First-principles data

Formula	Symmetry	Case	Functional	Remark	Result
lone Si ad-atom on Ir(111)	-	-	transition-state theory on RPBE with r2SCAN+rVV10's prefactor	the same calculation in r2SCAN+rVV10 missed its lab check on barriers	rate per path of hopping in the easiest direction (25 °C) 3.7e+07 s⁻¹; rate per path of hopping in the easiest direction (100 °C) 4e+08 s⁻¹; rate per path of hopping in the easiest direction (250 °C) 6.1e+09 s⁻¹; rate per path of hopping in the easiest direction (400 °C) 2.8e+10 s⁻¹
amorphous InGaZnO_x (In/Ga/Zn molar ratio 4/1/1)	-	In atom (neighbours O at 2.10, 2.11, 2.13 and 2.31 Å; H at 1.82 and 2.29 Å; nearest metal In at 3.17 Å; 1.82 Å from the defect) at an O vacancy holding two H (charge 0; as two H on metals; the missing O was bonded to 3 In and 1 Zn; nearest metals In at 2.1 Å, In at 2.1 Å, In at 2.1 Å, In at 3.3 Å and In at 3.8 Å)	r²SCAN	not checked against measurements; a learned potential made the glass; includes a lasting rearrangement of the glass; with the core hole its sign may differ	initial-state In 1s binding-energy shift (relative to its element's mean in the defect-free film) 0.16 eV; initial-state In 1s binding-energy shift (relative to the same atom without the defect) -0.04 eV
SiHF3* on Si-terminated Mo5Si3(110)	-	-	rev-vdW-DF2	some starts fell apart, so it may be short-lived	zero-point energy change on adsorption 0.01 eV; net Bader charge on the adsorbate -0.06 e; work function change on adsorption (one adsorbate per 1.01 nm²) 0.21 eV; highest harmonic wavenumber of the adsorbate 2277 cm-1
2×1-reconstructed Si(001), otherwise H-terminated	-	reaction SiH3Cl(g) → SiH2Cl* + H* (dissociative adsorption; SiH2Cl goes to the Ge atom and H to the Si atom) at the two atoms of one dimer (bare Si and bare Ge), surface cell area 2.36 nm²	ωB97M-V//r2SCAN+rVV10	r2SCAN+rVV10 missed its lab check on barriers	activation barrier (from the adsorbed state) 0.28 eV; transition-state energy (relative to the separated reactants) -0.21 eV; reverse barrier 2.09 eV
HfOs2	P63/mmc	r2SCAN structure	HSE06 + Boltzmann transport with a constant mean free path	the same calculation in r2SCAN missed its lab check	ordinary weak-field Hall coefficient at 295 K (negative if electron-like) (field along a) 0.440 ×10⁻¹⁰ m³/C; ordinary weak-field Hall coefficient at 295 K (negative if electron-like) (field along c) -3.55 ×10⁻¹⁰ m³/C; ordinary weak-field Hall coefficient at 295 K (negative if electron-like) (averaged over directions) -0.891 ×10⁻¹⁰ m³/C
L10 TiAl(101) / 4 atomic planes of hcp Ru(0001) / L10 TiAl(101) junction	-	bottom to top, 2:4:2 surface-cell matching, strain up to 2.7%, close-packed rows parallel, leads aligned	r²SCAN	an idealized interface	interlayer spacing (between the lower TiAl and the Ru) 2.11 Å; shortest Al-Ru distance (between the lower TiAl and the Ru) 2.61 Å; shortest Ti-Ru distance (between the lower TiAl and the Ru) 2.64 Å
amorphous Si3N4 with 4.3 NH2 and 4.3 NH per nm², carrying the product of Mo(PhEt)2 → Mo(PhEt)* + PhEt	-	reaction Mo(PhEt)* + H2 → MoH(PhEt·H)*, 1.16 nm² surface unit cell	r2SCAN+rVV10	not checked against measurements; its edge-sharing tetrahedra may be unusually reactive; one patch of a glass that a learned potential made; other bonds change too; the path runs on past a lower product; the precursor's own reaction is doubtful; the reference surface relaxed to a lower form; the slab has a lower form	reaction energy (from the separated reactants to the adsorbed products) 0.44 eV
layered hexagonal phase of AlN with a lutetium cation fraction of 8.33%, constrained to stay flat	-	epitaxially strained to the (0001) plane of the wurtzite phase at +2% biaxial strain, single Al44Lu4N48 SQS	r2SCAN+rVV10	-	volume per cation site 19.62 Å³; c/a ratio 1.358; mean in-plane stress (positive if tensile) -18.7 GPa
product complex of the gas-phase silylation Ru(acac)2(CO)2 + SiH4 → Ru(SiH3)(acac)(CO)2 + Hacac	-	singlet; Hacac: acetylacetone (enol), acac: acetylacetonate	PBE0-D3(BJ)//ωB97X-D3(BJ)	not checked against measurements	enthalpy at 298 K relative to the separated reactants -41.4 kJ/mol
N at the coincidence interface of Ir(111) with two sheets of graphene	-	one solute atom per 0.83 nm², matched at 13:16 surface cells, rotated by 13.9°, graphene strained by -0.5% and -0.5%	r2SCAN+rVV10	not checked against measurements; an idealized interface, with no sites tried inside the graphene	free-surface segregation energy from an interstitial site in bulk Ir (negative if bound) (solute on the Ir fracture surface) -3.22 eV
K at the fcc Au Σ5 (310)[001] symmetric tilt GB	-	area per solute atom of 0.54 nm²	RPBE	the same calculation in r2SCAN missed its lab check	segregation energy from a substitutional site in bulk Au (negative if bound) (most stable site) -1.33 eV
amorphous Al2O3 on amorphous InGaZnO4	-	Al atom (bonded to 3 O at 1.75 to 1.79 Å and 1 N at 1.85 Å; bonded to the added N; 3.7 Å into the amorphous Al2O3 from the interface) at an O vacancy with added N (charge -1; 2.6 Å into the amorphous Al2O3 from the interface) in a stack	HSE06 ΔSCF	atoms' shifts narrowly missed their lab check; one small model of the interface; includes a wider rearrangement of the stack; the frozen core made Al's shifts 12% off in test molecules	core-level Al 2p binding-energy shift (relative to the same atom without the defect) -0.32 eV
clean amorphous InGaZnO4	-	N atom (bonded to 2 C and Ti; one of 2 alike) of intact adsorbed Ti(NMe2)4, coverage = 0.86/nm2	r2SCAN ΔSCF on r2SCAN+rVV10 geometries	not checked against measurements; one small patch, and a learned potential made the glass; at best metastable, as a reacted form is lower	core-level N 1s binding-energy shift (relative to N bonded to 2 C and Ti in gaseous Ti(NMe2)4) 0.61 eV; initial-state part of the N 1s shift (relative to N bonded to 2 C and Ti in gaseous Ti(NMe2)4) 1.65 eV; final-state (screening) part of the N 1s shift (relative to N bonded to 2 C and Ti in gaseous Ti(NMe2)4) -1.04 eV
diamond cubic Si	Fd-3m	Pt on Si's site next to interstitial Na, net spin 1 μB at charge +2 and 0 μB at charge +1	HSE06	the spin is unsure; the pair isn't bound at some charges; one charge would lose its carrier to a band; such values missed their lab check	relaxation energy (charge +2, from the geometry of charge +1) 0.13 eV; Huang Rhys factor (charge +2, from the geometry of charge +1) 9.9; effective phonon energy (charge +2, along the +2/+1 configuration coordinate) 14 meV; relaxation energy (charge +1, from the geometry of charge +2) 0.15 eV; Huang Rhys factor (charge +1, from the geometry of charge +2) 8.0; effective phonon energy (charge +1, along the +2/+1 configuration coordinate) 19 meV
TiSi2	Cmcm	stoichiometric crystal	r2SCAN + transition-state theory with r2SCAN vibrations	this method missed its lab check on diffusion in compounds; leaves out a mechanism that could be faster; a lower path may exist	Arrhenius activation energy at 300 °C of the net-transport (not tracer) diffusivity of Ti (along c) 4.22 eV; log10 of the net-transport (not tracer) diffusivity of Ti in cm²/s at 100 °C (along c) -56.3; log10 of the net-transport (not tracer) diffusivity of Ti in cm²/s at 300 °C (along c) -36.4; log10 of the net-transport (not tracer) diffusivity of Ti in cm²/s at 400 °C (along c) -30.9; prefactor of the net-transport (not tracer) diffusivity of Ti (along c) 6 cm²/s; activation volume of the net-transport (not tracer) diffusivity of Ti (along c) 1.58 atomic volumes
the reaction CH3NH2* → CH3NH* + H* on Co/Si-terminated CoSi2(110)	-	-	RPBE//rev-vdW-DF2	not checked against measurements	reaction energy (each species adsorbed separately) -0.13 eV
cyclo[C(CH2CH)CH(O)CHCHCHCH](ads) + O(ads) → cyclo[C(CHCH)CH(O)CHCHCHCH](ads) + OH(ads) on Ru(10-11)	-	-	r2SCAN+rVV10//rev-vdW-DF2	not checked against measurements	reaction energy (each species adsorbed separately) -0.09 eV
Si-CH3-terminated amorphous SiO2 (4.1 groups per nm²)	-	reaction SiMe3(NMe2) → SiMe3* + NMe2* (opening one of the surface's Si-O bonds; SiMe3(NMe2) = (dimethylamino)trimethylsilane), 1.45 nm² surface unit cell	ωB97M-V//r2SCAN+rVV10	r2SCAN+rVV10 missed its lab check on barriers; a higher saddle may lie on the way; an unconfirmed saddle; may include the release of crowding strain; one patch of a glass that a learned potential made; the slab may have a lower form	activation barrier (from the adsorbed state) 1.42 eV; transition-state energy (relative to the separated reactants) 0.73 eV
Ni(PF3)4/Si3H8 thermal ALD of NiSi (Ni(PF3)4 dosed first) on Ni/Si-terminated NiSi(111)	-	doses: 10 Pa for 2 s then 100 Pa for 10 s, with 5 s purges	a mean-field microkinetic model on r2SCAN+rVV10//rev-vdW-DF2 (worse than guessing on published processes)	this model missed its lab check; no growth of NiSi; that may be false, as this functional puts deposition too far uphill	net Ni growth per cycle (400 °C) 0.00 atoms/nm²; net Si growth per cycle (400 °C) 0.00 atoms/nm²
monoclinic zirconia	-	Si_Zr defect, spin state with total moment 1 μB for defect charge +1 and 0 μB for defect charge 0, metastable form of the defect at charge +1	HSE06	such energies were too low in their lab check	vertical emission energy if radiative (electron capture at charge +1) 3.00 eV
gaseous SiMe2(NHMe)⁺	-	singlet, cation of: dimethyl(methylamido)silicon	ωB97X-D3(BJ)	-	Si-C distance (center to ligand) 1.825 Å; Si-N distance 1.647 Å; C-Si-C angle 123 degrees; smallest C-Si-N angle 118 degrees; largest C-Si-N angle 119 degrees
gas-phase dissociative electron attachment e⁻ + HfCl2(NEt2) → HfCl(NEt2) + Cl⁻	-	-	ωB97M-V//ωB97X-D3(BJ)	not checked against measurements; the spin-orbit correction may lower a closed shell slightly too much	thermochemical threshold energy at 0 K 1.56 eV
bcc Mo(110) / one sheet of graphene / bcc W(110) junction	-	layers listed bottom up, coincidence at 8:11:8 surface cells, strain ≤ 2.3%, successive twists 11° then 11° between close-packed directions, zigzag direction for the 2D sheet	LAK + Landauer transport	the same calculation in r2SCAN missed its lab check on sharp joins of pure metals; an idealized interface; a layer is distorted or partly rebuilt	specific resistance 2.45 fΩ m²; mean electron reflection probability (incident from the lower Mo) 74.7 %; mean electron reflection probability (incident from the upper W) 61.2 %; Landauer conductance per area 0.2778 ×10¹⁵ S/m²
H2PO4⁻-mediated Si–N bond breaking in the Si(NHSiH3)2(OH)-NHSiH3 cluster model of silicon nitride in water	-	3 additional explicit water molecules, 1 M etchant, associative mechanism, second alternative to the lowest pathway found	PBE0-D3(BJ)/SMD//B3LYP-D4	this method missed its lab check; ωB97M-V's Si-N barriers are far below those from measured etch rates	Gibbs energy barrier at 25 °C (largest rise from the reactants or any minimum reached first) 65.9 kJ/mol